PtPd5Si3 (Amm2); DFT (r2SCAN); formation energy from the elements: -0.71 eV atom⁻¹
rhombohedral ordered Na0.5Li0.5NbO3 (R3); rSCAN (remark: doubtful: it includes the strain energy of another functional's geometry); formation energy from the elements: -2.78 eV atom⁻¹
orthorhombic TiSn2O6 (C222); DFT (PBEsol); formation energy from the elements: -1.89 eV atom⁻¹
monoclinic LiCuAl10O16 (P2/m); DFT (r2SCAN); formation energy from the elements: -3.05 eV atom⁻¹
monoclinic ordered Cs0.5Rb0.5GaS2 (C2); SevenNet-0+D3(BJ) (machine-learned potential); formation energy from the elements: -1.15 eV atom⁻¹
orthorhombic GeSc2Te3S (Imm2); DFT (PBE) (remark: doubtful: it includes the strain energy of another functional's geometry); formation energy from the elements: -0.85 eV atom⁻¹
tetragonal MgZn2SiO5 (P4/nmm); DFT (PBE); formation energy from the elements: -2.11 eV atom⁻¹
orthorhombic HfTa3Se3O5 (Pmm2); DFT (LDA) (remark: doubtful: it includes the strain energy of another functional's geometry); formation energy from the elements: -2.26 eV atom⁻¹
triclinic ordered Ta1.5Nb0.5O5 (P1); DFT (PBEsol); formation energy from the elements: -2.84 eV atom⁻¹
orthorhombic Ge2NI (Pmn21); rev-vdW-DF2; formation energy from the elements: 0.09 eV atom⁻¹
orthorhombic Sc2AlAs3 (Immm); DFT (PBEsol) (remark: doubtful: it includes the strain energy of another functional's geometry); formation energy from the elements: -0.92 eV atom⁻¹
rhombohedral ordered Sn0.5Ge0.5BiSbS4 (R3m); rVV10; formation energy from the elements: -0.45 eV atom⁻¹
rhombohedral SnSb2Te4 (R-3m), 2D sheet, layer number N = 1; MACE-MPA-0 (machine-learned potential) (remark: doubtful: it includes the strain energy of another functional's geometry); formation energy from the elements: -0.19 eV atom⁻¹
tetragonal CsKNO8I (I-4m2); DFT (PBEsol) (remark: doubtful: it includes the strain energy of another functional's geometry); formation energy from the elements: -0.52 eV atom⁻¹
monoclinic FePdSi2 (P21); RPBE (remark: doubtful: it includes the strain energy of another functional's geometry); formation energy from the elements: -0.34 eV atom⁻¹
rhombohedral ZrVWC2 (R3m); DFT (PBEsol); formation energy from the elements: -0.43 eV atom⁻¹
PbSn (Pmma); DFT (PBEsol); formation energy from the elements: 0.18 eV atom⁻¹
Nb2WCN2 (Amm2); DFT (PBEsol); formation energy from the elements: -0.77 eV atom⁻¹
Sb4SeSTe4 (Pm); DFT (PBE); formation energy from the elements: -0.15 eV atom⁻¹
orthorhombic Ni3Sn2; MACE-MPA-0 (machine-learned potential); formation energy from the elements: -0.26 eV atom⁻¹; vs expt.: Ni3Sn2 (NiAs type, P63/mmc): formation enthalpy -157 kJ/mol (298 K)
monoclinic NbWSn2S8 (Cm), 2D sheet, layer number N = 1; PET-OMAD-S (machine-learned potential) (remark: doubtful: it includes the strain energy of another functional's geometry); formation energy from the elements: -0.43 eV atom⁻¹
cubic Cu4SnN4 (P-43m); rSCAN (remark: doubtful: it includes the strain energy of another functional's geometry); formation energy from the elements: 0.74 eV atom⁻¹
tetragonal ordered Cd0.2Zn0.8Se (I-4m2); DFT (PBE); formation energy from the elements: -0.68 eV atom⁻¹
orthorhombic InGaAlAs3 (Imm2); PET-OMAD-S (machine-learned potential); formation energy from the elements: -0.30 eV atom⁻¹